Compound; Case; Theory; Remark; Outward kinetic energy left to the H once it has escaped (estimated after a recoil of 7.674 eV) [eV]; Outward kinetic energy left to the H once it has escaped (estimated after a recoil of 7.914 eV) [eV]; Outward kinetic energy left to the H once it has escaped (estimated after a recoil of 8.415 eV) [eV]; Outward kinetic energy left to the H once it has escaped (estimated after a recoil of 9.515 eV) [eV]; Outward kinetic energy left to the H once it has escaped (estimated after a recoil of 11.41 eV) [eV]
β-phase Si3N4(0001) with F at 6.0 per nm² and NH at 6.0 per nm²; recoil ejection of H from the surface, kick 50° from the outward normal at a random open azimuth to the H atom, which has 1 H-N bond to the surface and lies 0.45 Å below the highest atom, 1.50 nm² cell at 0 K; r2SCAN molecular dynamics; not checked against measurements; 0.55; 1.60; 1.59; 1.15; 1.36